vapor-phase ligand metathesis of SiF$_4$ with GeH$_4$ giving SiHF$_3$ and GeH$_3$F by r²SCAN-D4//ωB97X-D3(BJ) (remark: not checked against measurements) → enthalpy of the singlet transition state relative to the separated reactants at 298 K 184.3 kJ mol⁻¹
gas-phase protolytic ligand exchange SiI(CH$_3$)$_2$(N(CH$_3$)$_2$) + HI → SiI$_2$(CH$_3$)(N(CH$_3$)$_2$) + CH$_4$ by ωB97M-V//ωB97X-D3(BJ) (remark: this method missed its lab check on activation energies) → enthalpy of the singlet transition state relative to the separated reactants at 298 K 164.7 kJ mol⁻¹
vapor-phase ligand metathesis of WH$_3$Br$_2$ with SiH$_4$ giving WH$_4$Br and SiH$_3$Br by PW6B95-D3(BJ)//ωB97X-D3(BJ) (remark: not checked against measurements; the saddle lies below the separated products; strong spin-orbit coupling is left out) → enthalpic barrier at 298 K from infinitely separated reactants along the doublet reaction path 49.1 kJ mol⁻¹
ligand exchange Ti(CH$_3$CH(CH$_3$)O)4(g) + SiH$_2$Cl$_2$(g) → Ti(CH$_3$CH(CH$_3$)O)3Cl(g) + SiH$_2$ClOCH(CH$_3$)$_2$(g) by PBE0-D3(BJ)//ωB97X-D3(BJ) (remark: not checked against measurements) → enthalpy of the singlet transition state relative to the separated reactants at 298 K -0.2 kJ mol⁻¹
the gas-phase protolysis TiCp(OH)2Cl + H2O → TiCp(OH)3 + HCl by PBE0-D3(BJ)//ωB97X-D3(BJ) (remark: the same calculation in ωB97M-V missed its lab check on activation energies; the saddle lies below the separated products) → enthalpy of the singlet transition state relative to the separated reactants at 298 K 19.9 kJ mol⁻¹
AlH(CH$_3$O)(CH$_3$) + CH$_3$OH → AlH(CH$_3$O)$_2$ + CH$_4$ (gas-phase protonolysis) by ωB97M-V//ωB97X-D3(BJ) (remark: this method missed its lab check on activation energies) → enthalpy of the singlet transition state relative to the separated reactants at 298 K -12.7 kJ mol⁻¹
reaction VOCl$_3$(g) + SiHCl$_3$(g) → VO(SiCl$_3$)Cl$_2$(g) + HCl(g) by PW6B95-D3(BJ)//ωB97X-D3(BJ) (remark: not checked against measurements) → enthalpy of the singlet transition state relative to the separated reactants at 298 K 162.9 kJ mol⁻¹
gas-phase reaction MoO2(acac)2 + C6H5OH → MoO(OC6H5)(acac)2(OH), second reactant: a molecular model of a phenolic hydroxyl; surface modeled: an oxidised carbon mask, or a resist; acac: acetylacetonate by PW6B95-D3(BJ)//ωB97X-D3(BJ) (remark: not checked against measurements) → enthalpy of the singlet transition state relative to the separated reactants at 298 K 88.5 kJ mol⁻¹
the gas-phase silylation MoO2F2 + Si2Cl6 → MoO2(SiCl3)F + SiCl3F by PW6B95-D3(BJ)//ωB97X-D3(BJ) (remark: not checked against measurements) → enthalpy of the singlet transition state relative to the separated reactants at 298 K 167.5 kJ mol⁻¹
the gas-phase protolysis Pt(CH3)(NH2)2Cp + NH3 → Pt(NH2)3Cp + CH4 by PW6B95-D3(BJ)//ωB97X-D3(BJ) (remark: the same calculation in ωB97M-V missed its lab check on activation energies) → enthalpy of the singlet transition state relative to the separated reactants at 298 K 176.7 kJ mol⁻¹
vapor-phase ligand metathesis of GeH$_2$Cl$_2$ with BH$_3$ giving GeH$_3$Cl and BH$_2$Cl by ωB97M-V//ωB97X-D3(BJ) (remark: not checked against measurements) → enthalpy of the singlet transition state relative to the separated reactants at 298 K 34.6 kJ mol⁻¹
gas-phase ligand exchange via proton transfer Co(CH$_2$CHCH$_2$)(CO)$_3$ + HN(CH$_3$)$_2$ → Co(N(CH$_3$)$_2$)(CO)$_3$ + CH$_3$CHCH$_2$ by PBE0-D3(BJ)//ωB97X-D3(BJ) (remark: the same calculation in ωB97M-V missed its lab check on activation energies) → enthalpy of the singlet transition state relative to the separated reactants at 298 K 85.9 kJ mol⁻¹
gas-phase abstraction Pt(MeCp)(CH3)3 + Br → Pt(cyclo[C(CH2)CHCHCHCH])(CH3)3 + HBr by ωB97M-V//ωB97X-D3(BJ) (remark: this method missed its lab check on activation energies; the saddle lies below the separated products) → enthalpic barrier at 298 K from infinitely separated reactants along the doublet reaction path 19.1 kJ mol⁻¹
vapor-phase ligand metathesis of W(CH$_3$)$_3$Cl$_3$ with Al(CH$_3$)$_3$ giving W(CH$_3$)$_4$Cl$_2$ and Al(CH$_3$)$_2$Cl by r²SCAN-D4//ωB97X-D3(BJ) (remark: not checked against measurements) → enthalpy of the singlet transition state relative to the separated reactants at 298 K -34.8 kJ mol⁻¹
gas-phase protolysis Ta((CH3)3CN)(N(CH3)2)3 + N2H4 → Ta((CH3)3CN)(N(CH3)2)2(NH2NH) + HN(CH3)2 by PBE0-D3(BJ)//ωB97X-D3(BJ) (remark: the same calculation in ωB97M-V missed its lab check on activation energies) → enthalpy of the singlet transition state relative to the separated reactants at 298 K 2.0 kJ mol⁻¹
gas-phase oxidative addition of HF to Rh(CH$_2$CHCH$_2$)(CO)$_2$ to form RhH(CH$_2$CHCH$_2$)F(CO)$_2$ by ωB97M-V//ωB97X-D3(BJ) (remark: this method missed its lab check on activation energies) → enthalpy of the singlet transition state relative to the separated reactants at 298 K 151.2 kJ mol⁻¹